{"compound": "baddeleyite (O₂Zr)", "system": "Si_Zr-Hᵢ pair, charge 0, spin 1/2, about C1 symmetry, nucleus: O with 1 Si at 1.66 Å and 2 Zr at 2.15 to 2.20 Å, 1.66 Å from the atom with the most spin", "method": "PBEsol on HSE06 geometries", "remark": "this charge is never the stable one", "isotropic ¹⁷O hyperfine constant A_iso [MHz]": -50.2, "anisotropic ¹⁷O hyperfine coupling constant b (A∥ = a + 2b) [MHz]": -12.7, "quadrupolar coupling constant χ of oxygen-17 [MHz]": -2.60, "Voronoi spin population of the atom [electrons]": 0.077}